glassy InGaZnO4, O atom (bonded to 3 In and 1 Ga; 3.07 Å from the defect) at an O vacancy holding two H (charge 0; as one H on metal and a hydroxyl; the missing O was bonded to 3 In; nearest metals In at 2.0 Å, In at 2.2 Å, In at 2.3 Å, Zn at 3.0 Å and In at 3.2 Å) by LAK on r²SCAN geometries (remark: such values missed their lab check; a learned potential made the glass; includes a lasting rearrangement of the glass) → NQCC C_Q for ¹⁷O 2.73 MHz
Sn-doped m-HfO2 (P21/c), 6.25 cat% Sn, lattice-matched to the polar phase's (001) plane under 0% biaxial strain, own minimum-energy orientation, cation disorder from a single Hf30Sn2O64 SQS by r2SCAN (remark: not checked against measurements) → calculated bandgap (counting any defect levels) 4.33 eV
organosilicate glass (SiCOH) in porous form (methyl:Si = 2:3, cell formula Si27C18O45H54), reaction Si-O + H2S → Si-SH + H-O of one molecule with one Si-O bond, representative scissile bond of 1.63 Å, attacked Si center bearing 3 O and 1 C, departing O 2-fold coordinated by Si with a bond angle of 143° by PBE0-D3(BJ) on r²SCAN+rVV10 geometries (remark: barely checked against measurements; the glass is a bond-switching model; probably about 0.2 eV too low, to judge by coupled cluster on molecules) → ΔE‡ (relative to the separated gas molecule and glass) 1.95 eV, barrier to reaction from the molecule's energetically most favourable state beside the bond 2.33 eV
non-crystalline In-Ga oxide of metal composition In:Ga = 1:2, In atom (bonded to 5 O; 2.93 Å from the defect) at an O vacancy (charge +2; the missing O was bonded to 1 In and 2 Ga; nearest metals Ga at 2.1 Å, Ga at 2.2 Å, In at 2.9 Å, In at 3.3 Å and Ga at 3.4 Å) by LAK on r²SCAN geometries (remark: such values missed their lab check, which had only other elements; a learned potential made the glass) → ¹¹⁵In quadrupolar coupling constant C_Q -484 MHz
wurtzite GaN with Li on 2.08% of the cation sites and Ti on 4.17% of the cation sites, stress-free, one quasi-random Ga45Ti2LiN48 cell, uniform polarization reversal through the layered hexagonal structure by PBEsol (remark: the same calculation in r2SCAN+rVV10 missed its lab check; real films switch at far lower fields) → Ec (intrinsic, max. path slope, forward) 34.6 MV/cm, Ec,int from the path's maximum slope, backward direction 34.7 MV/cm
an N dangling bond (backed by two Si) near the interface of nitrided SiO2 on Si(110), 0.3 Å into the amorphous SiO2 from interface 2, total charge 0, reaction: N-H → bare N + H on a nearby anion by HISS + transition-state theory with a kT/h prefactor (remark: one path at one site in one model; not checked against measurements) → lg(kf/s⁻¹), ZPE-corrected, at 125 °C -17.4, lg(kf/s⁻¹), ZPE-corrected, at 400 °C -4.8
amorphous In-Ga oxide (In:Ga = 2:1), Ga atom (bonded to 5 O at 1.88 to 1.96 Å), defect-free, quenched sample 5 by LAK on r²SCAN geometries (remark: such values missed their lab check; a learned potential made the glass) → ⁷¹Ga QCC (C_Q) 23.9 MHz
pristine monoclinic ZrO2(-111), Co atom (in C12H10Co2O6; bonded to 6 C and Co) of reacted dicobalt hexacarbonyl tert-butylacetylene (rearranged), adsorbed at a surface density of 0.75 × 10¹⁴ per cm² by PBEsol ΔSCF on r²SCAN+rVV10 geometries (remark: its lab check passed, but had no case like this; its calibration, in a metal, may not carry over; other products may be lower; less sure for a transition metal in a compound) → binding energy Eb of the cobalt 2p3/2 level with respect to the vacuum level of the surface without adsorbates (calibrated to one measured line) 786.41 eV
Si4O5N2 on (001) silicon, added F atom (bonded to 1 Si at 1.58 Å; 3.9 Å into the amorphous Si4O5N2 from the interface) at an O vacancy with added F (charge -1; 2.1 Å into the amorphous Si4O5N2 from the interface) in a stack by HSE06 ΔSCF (remark: atoms' shifts narrowly missed their lab check; one small model of the interface) → F 1s BE (vs. Si VBM, calibrated to one measured peak) 685.39 eV
amorphous oxide with a metal composition of In:Ga:Zn = 2:1:2, In atom (neighbours O at 2.07, 2.10 and 2.14 Å; nearest metal Zn at 3.24 Å; 1.65 Å from the defect) with the most spin in its sphere at an O vacancy with one H 3.3 Å away (charge 0; as H on metal; the missing O was bonded to 1 In, 1 Ga and 1 Zn; the metals nearest to the vacant site are In at 1.7 Å, Zn at 2.1 Å, In at 2.2 Å, Ga at 3.4 Å and In at 3.5 Å) by HSE06 on r²SCAN geometries (remark: a learned potential made the glass; this form is never the stable one in HSE06) → Ns↑ − Ns↓ in the atom's PAW sphere 0.152 electrons, np↑ − np↓ within the atomic PAW sphere 0.094 electrons, atomic d spin population ρd within the PAW radius 0.004 electrons
surface reaction Si3H8* → SiH3SiH2* + SiH3* over Si-terminated tetragonal WSi2(112) pre-covered by 8.0 Cl atoms per square nanometre, simulation cell of 1.24 nm² in the surface plane by r²SCAN+rVV10//rev-vdW-DF2 (remark: the same calculation in rev-vdW-DF2 missed its lab check on clean surfaces' barriers; the layer has a lower arrangement that the search missed; the surface itself rearranges; counts from the reactant's rearranged layer; the top may be too high, as its layer is in a higher form than the reactant's; may include a further rebuilding of the surface) → apparent activation barrier, referenced to the gas-phase reactant 1.62 eV, coverage-induced shift of the transition-state energy from its clean-surface value, both relative to the gas phase 1.71 eV
reaction Cu(Me-amd)* → Cu* + Me-amd* on Al-terminated θ-CuAl2(001) precovered with 6.8 CH3 per nm², 1.46 nm² cell, Me-amd: N,N'-dimethylacetamidinate by rev-vdW-DF2 (remark: this method missed its lab check on clean surfaces' barriers; the saddle has no imaginary mode on a rigid slab; the surface itself rearranges; the layer rearranges into a higher form than its reference, and a lower one may exist; the clean surface was searched harder than the layer) → coverage-induced shift of the transition-state energy from its clean-surface value, both relative to the gas phase 0.87 eV
amorphous oxide with a metal composition of In:Ga:Zn = 5:1:3, In atom (bonded to 6 O; 2.62 Å from the defect) at interstitial H (charge +1; as a hydroxyl; nearest metals Ga at 2.5 Å, In at 2.6 Å, In at 2.6 Å, In at 2.9 Å and In at 3.1 Å) by r2SCAN (remark: such values missed their lab check, which had only other elements; a learned potential made the glass) → ¹¹⁵In quadrupolar coupling constant C_Q -179 MHz, EFG asymmetry parameter η 0.81
amorphous oxide with a metal composition of In:Ga:Zn = 3:2:1, Ga atom (neighbours O at 1.82, 1.83, 1.90 and 1.97 Å; nearest metal Ga at 2.82 Å; 1.86 Å from the defect) at an O vacancy (charge +2; the missing O was bonded to 1 In and 2 Ga; nearest metals Ga at 1.9 Å, Ga at 2.1 Å, In at 2.1 Å, In at 3.3 Å and Ga at 3.5 Å) by HSE06 ΔSCF on r²SCAN geometries (remark: not checked against measurements; a learned potential made the glass; includes a lasting rearrangement of the glass; without the cell's charged background, about 0.2 eV higher per unit of positive charge) → Ga 2p chemical shift in binding energy, referenced to the average of all Ga sites in the defect-free film 0.78 eV
a 5-layer stack of WSe2 in AbA BcB AbA CaC AbA stacking, sites lettered from the bottom, anions in capitals by rev-vdW-DF2 (remark: not checked against measurements; sensitive to the choice of valence shells) → areal binding energy per interlayer interface 22.47 meV/Å²
Al4Ca in I4/mmm, rearranged defect that began as C on Ca's site by PBEsol (remark: not checked against measurements; a host atom left its site as it relaxed; may depend on the cell's size) → ΔEf relative to the most stable C site (Al-rich limit set by E_f = 0 for a native defect) 0.00 eV, ΔEf relative to the most stable C site (Ca-rich limit set by E_f = 0 for a native defect) 2.33 eV, formation energy relative to the most stable C site, at the midpoint of the chemical potential range 1.03 eV